We ran PBE0-D3(BJ)//ωB97X-D3(BJ) on the gas-phase dissociative electron attachment e⁻ + SiMe3(NHSiMe3) → SiMe3 + NHSiMe3⁻ (remark: not checked against measurements) and found that its thermochemical threshold energy at 0 K is 3.11 eV. When the dissociative attachment process e + TaFCl4 → F + TaCl4⁻ in the gas phase is calculated with B2GP-PLYP-D3(BJ)//ωB97X-D3(BJ) (remark: not checked against measurements; a ground state's spin is unsure), the thermochemical threshold energy at 0 K is 3.65 eV. We ran B2GP-PLYP-D3(BJ)//ωB97X-D3(BJ) on the gas-phase dissociative electron attachment e⁻ + SiH(NHMe) → Si(NHMe) + H⁻ (remark: not checked against measurements) and found that its thermochemical threshold energy at 0 K is 2.62 eV. When the gas-phase dissociative electron attachment e⁻ + AlMe2(iPr) → AlMe(iPr)⁻ + CH3 is calculated with ωB97M-V//ωB97X-D3(BJ) (remark: not checked against measurements), the thermochemical threshold energy at 0 K is 2.60 eV. When the gas-phase dissociative electron attachment e⁻ + SiF3(hfac) → SiF3⁻ + hfac (hfac: hexafluoroacetylacetonato) is calculated with ωB97M-V//ωB97X-D3(BJ) (remark: not checked against measurements), the thermochemical threshold energy at 0 K is 2.17 eV. When the dissociative attachment process e + C3F6 → F + CF3CFCF⁻ in the gas phase (parent molecule: hexafluoropropene) is calculated with ωB97M-V//ωB97X-D3(BJ) (remark: not checked against measurements), the thermochemical threshold energy at 0 K is 2.63 eV. When the gas-phase dissociative electron attachment e⁻ + NiF(acac) → NiF + acac⁻ (acac: acetylacetonato) is calculated with B2GP-PLYP-D3(BJ)//ωB97X-D3(BJ) (remark: not checked against measurements), the thermochemical threshold energy at 0 K is 1.21 eV. When the gas-phase dissociative ionization e⁻ + InH(OEt) → InH + OEt⁺ (rearranged) + 2 e⁻ is calculated with PBE0-D3(BJ)//ωB97X-D3(BJ) (remark: not checked against measurements), the thermochemical threshold energy at 0 K is 8.13 eV. We ran B2GP-PLYP-D3(BJ)//ωB97X-D3(BJ) on the gas-phase dissociative ionization e⁻ + CHClBrI → CHClBr⁺ + I + 2 e⁻ (remark: this method's mean absolute error is over its lab check's limit) and found that its thermochemical threshold energy at 0 K is 10.01 eV. We ran B2GP-PLYP-D3(BJ)//ωB97X-D3(BJ) on the gas-phase dissociative ionization e⁻ + TaCl(NMe2) → Ta(NMe2) + Cl⁺ + 2 e⁻ (remark: not checked against measurements; a ground state's spin is unsure; spin-contaminated) and found that its thermochemical threshold energy at 0 K is 17.93 eV. We ran r2SCAN-D4//ωB97X-D3(BJ) on the gas-phase dissociative ionization e⁻ + CoH(chd) → CoH⁺ + chd + 2 e⁻ (chd: 1,3-cyclohexadiene) (remark: not checked against measurements) and found that its thermochemical threshold energy at 0 K is 10.26 eV. We ran ωB97M-V//ωB97X-D3(BJ) on the gas-phase dissociative ionization e⁻ + WCl5(NHMe) → WCl5⁺ + NHMe + 2 e⁻ (remark: not checked against measurements) and found that its thermochemical threshold energy at 0 K is 10.85 eV. We ran B2GP-PLYP-D3(BJ)//ωB97X-D3(BJ) on gas-phase RhCl⁺ production via e⁻ + RhCl(PF3) → RhCl⁺ + PF3 + 2e⁻ (remark: not checked against measurements; a ground state's spin is unsure) and found that its thermochemical threshold energy at 0 K is 10.97 eV. We ran ωB97M-V//ωB97X-D3(BJ) on the gas-phase dissociative ionization e⁻ + butyrolactone → C4H5O2 (SMILES O=C1[CH]CCO1) + H⁺ + 2 e⁻ (parent molecule: γ-butyrolactone) and found that its thermochemical threshold energy at 0 K is 17.46 eV. When the gas-phase dissociative electron attachment e⁻ + MeSO3H → CH3SO2 + OH⁻ (parent molecule: methanesulfonic acid) is calculated with B2GP-PLYP-D3(BJ)//ωB97X-D3(BJ) (remark: not checked against measurements), the thermochemical threshold energy at 0 K is 1.91 eV. We ran CCSD(T)//ωB97X-D3(BJ) on F⁻ formation from gaseous SiF3(NCO) by electron-induced ion-pair dissociation, leaving SiF2(NCO)⁺ (remark: not checked against measurements) and found that its thermochemical threshold energy at 0 K is 11.97 eV.